Calculated properties

Within LDA, La-doped wurtzite GaN with La on 33.3% of cation sites (film orientation (0001), 0% biaxial strain, single quasi-random Ga32La16N48 supercell, mono-domain) (remark: the same calculation in r2SCAN+rVV10 missed its lab check) is found to have a piezoelectric constant d33,f of a clamped film (along its normal) of 5.37 pm/V.
Within r2SCAN+rVV10, one H2O molecule in hydrogenated amorphous silicon carbonitride (SiCN:H) with 39% H (modelled as Si36N22C28H54) (at one cell's bottleneck, centred 1.94 Å from the nearest atom of the undisturbed glass, closest contact H to H 1.90 Å, at the transition state) (remark: the glass is a bond-switching model; for the intact gas, which may also react with the glass) is found to have a Bader charge of the molecule of -0.03 e, a longest bond length in the molecule of 0.969 Å, a largest displacement of an atom of the glass of 0.53 Å and a strain energy of the glass of 0.15 eV.
The recoil ejection of Si from the surface of adsorbate-free buckled-dimer Si(100)-p(2×2) surface (kick 50° from the outward normal at a random open azimuth to the Si atom, which has 3 Si-Si bonds to the surface and is outermost, 1.18 nm² cell at 0 K, one trajectory after a recoil of 14.27 eV) was studied in r2SCAN molecular dynamics, where its gain in potential energy (at 100.7 fs) equals 6.66 eV.
The reaction Hf(NMe2)4 → HfC8H24N4(H)* (in which the surface's O-H bond parts, with what it took from the surface in brackets; Hf(NMe2)4 = tetrakis(dimethylamido)hafnium) at a full inhibitor layer of aniline (bound by aniline + OH* → C6H6N* + H2O; 4.2 per nm²) on amorphous HfO2 with 6.7 OH per nm² (1.19 nm² cell, gas at 10 Pa) was studied in transition-state theory on rev-vdW-DF2//r2SCAN+rVV10 (remark: not checked against measurements; a product has no bond to the surface, and might desorb; one patch of a glass that a learned potential made; the product can fall back, so it assumes a further step that takes 1 s; with estimated vibrations), where its log10 of the net rate per site in s⁻¹, ignoring competing reactions (150 °C) equals -18.4, its log10 of the net rate per site in s⁻¹, ignoring competing reactions (250 °C) equals -18.8 and its log10 of the net rate per site in s⁻¹, ignoring competing reactions (350 °C) equals -19.1.